Simulation summary

With DFT (r2SCAN), we obtain for InLa$_{4}$NSn (Cmcm, orthorhombic) an orbital-resolved DOS at E$_{F}$ for La 5d (eV⁻¹ per La atom) of 0.53, an orbital-resolved DOS at E$_{F}$ for La 4f (eV⁻¹ per La atom) of 0.064, an orbital-resolved DOS at E$_{F}$ for In 5s (eV⁻¹ per In atom) of 0.018, an orbital-resolved DOS at E$_{F}$ for In 5p (eV⁻¹ per In atom) of 0.60, an orbital-resolved DOS at E$_{F}$ for Sn 5s (eV⁻¹ per Sn atom) of 0.008 and an orbital-resolved DOS at E$_{F}$ for Sn 5p (eV⁻¹ per Sn atom) of 0.098. Calculations on AlAu$_{2}$Ga$_{2}$ (P6$_{3}$/mmc, hexagonal) with DFT (r2SCAN) yield an orbital-resolved DOS at E$_{F}$ for Au 5d (eV⁻¹ per Au atom) of 0.069, an orbital-resolved DOS at E$_{F}$ for Ga 4s (eV⁻¹ per Ga atom) of 0.066, an orbital-resolved DOS at E$_{F}$ for Ga 4p (eV⁻¹ per Ga atom) of 0.28 and an orbital-resolved DOS at E$_{F}$ for Al 3p (eV⁻¹ per Al atom) of 0.26. With DFT (r2SCAN), we obtain for Nb$_{4}$Ta$_{3}$W$_{2}$ (C2/m, monoclinic) an orbital-resolved DOS at E$_{F}$ for Ta 5d (eV⁻¹ per Ta atom) of 0.85, an orbital-resolved DOS at E$_{F}$ for Nb 4d (eV⁻¹ per Nb atom) of 1.02 and an orbital-resolved DOS at E$_{F}$ for W 5d (eV⁻¹ per W atom) of 0.67. Calculations on Fe$_{2}$ScZr (P4/mmm, tetragonal) with DFT (r2SCAN) yield an orbital-resolved DOS at E$_{F}$ for Sc 3d (eV⁻¹ per Sc atom) of 0.66, an orbital-resolved DOS at E$_{F}$ for Zr 4d (eV⁻¹ per Zr atom) of 0.55 and an orbital-resolved DOS at E$_{F}$ for Fe 3d (eV⁻¹ per Fe atom) of 1.26. With DFT (r2SCAN), we obtain for Au5Zn3 (Immm) an orbital-resolved DOS at E$_{F}$ for Au 5d (eV⁻¹ per Au atom) of 0.077 and an orbital-resolved DOS at E$_{F}$ for Zn 3d (eV⁻¹ per Zn atom) of 0.005. With DFT (r2SCAN), we obtain for Cu$_{8}$Ni$_{2}$Zn (C2/m, monoclinic) an orbital-resolved DOS at E$_{F}$ for Ni 3d (eV⁻¹ per Ni atom) of 0.74, an orbital-resolved DOS at E$_{F}$ for Cu 3d (eV⁻¹ per Cu atom) of 0.11 and an orbital-resolved DOS at E$_{F}$ for Zn 3d (eV⁻¹ per Zn atom) of 0.011. Calculations on FeGe$_{2}$La (P$\bar{1}$, triclinic) with DFT (r2SCAN) yield an orbital-resolved DOS at E$_{F}$ for La 5d (eV⁻¹ per La atom) of 0.36, an orbital-resolved DOS at E$_{F}$ for La 4f (eV⁻¹ per La atom) of 0.069, an orbital-resolved DOS at E$_{F}$ for Fe 3d (eV⁻¹ per Fe atom) of 0.74, an orbital-resolved DOS at E$_{F}$ for Ge 4s (eV⁻¹ per Ge atom) of 0.028 and an orbital-resolved DOS at E$_{F}$ for Ge 4p (eV⁻¹ per Ge atom) of 0.16. Calculations on Co$_{2}$Cu$_{3}$Ni$_{6}$ (R$\bar{3}$m, rhombohedral) with DFT (r2SCAN) yield an orbital-resolved DOS at E$_{F}$ for Co 3d (eV⁻¹ per Co atom) of 0.97, an orbital-resolved DOS at E$_{F}$ for Ni 3d (eV⁻¹ per Ni atom) of 0.84 and an orbital-resolved DOS at E$_{F}$ for Cu 3d (eV⁻¹ per Cu atom) of 0.12. Calculations on O$_{3}$Pt$_{2}$ (Cmmm, orthorhombic) with DFT (r2SCAN) yield an orbital-resolved DOS at E$_{F}$ for Pt 5d (eV⁻¹ per Pt atom) of 0.52 and an orbital-resolved DOS at E$_{F}$ for O 2p (eV⁻¹ per O atom) of 0.16. Calculations on Be$_{3}$FeOs$_{2}$ (P6$_{3}$/mmc, hexagonal) with DFT (r2SCAN) yield an orbital-resolved DOS at E$_{F}$ for Fe 3d (eV⁻¹ per Fe atom) of 1.17 and an orbital-resolved DOS at E$_{F}$ for Os 5d (eV⁻¹ per Os atom) of 1.10. Calculations on LaAu3In (Cmcm) with DFT (r2SCAN) yield an orbital-resolved DOS at E$_{F}$ for La 5d (eV⁻¹ per La atom) of 0.80, an orbital-resolved DOS at E$_{F}$ for La 4f (eV⁻¹ per La atom) of 0.12, an orbital-resolved DOS at E$_{F}$ for Au 5d (eV⁻¹ per Au atom) of 0.064, an orbital-resolved DOS at E$_{F}$ for In 5s (eV⁻¹ per In atom) of 0.10 and an orbital-resolved DOS at E$_{F}$ for In 5p (eV⁻¹ per In atom) of 0.59. Calculations on ZrVRu2 (Fm-3m) with DFT (r2SCAN) yield an orbital-resolved DOS at E$_{F}$ for Zr 4d (eV⁻¹ per Zr atom) of 0.21, an orbital-resolved DOS at E$_{F}$ for V 3d (eV⁻¹ per V atom) of 0.96 and an orbital-resolved DOS at E$_{F}$ for Ru 4d (eV⁻¹ per Ru atom) of 0.39.